[HSE] monoclinic Fr6H2BrF3 (Cm, #8) (remark: doubtful: the cell and its end members may not have kept one structure): alloy formation enthalpy from the P-3m1 parent compounds Fr3HF2 and Fr3HBr2 = 27.47 meV/atom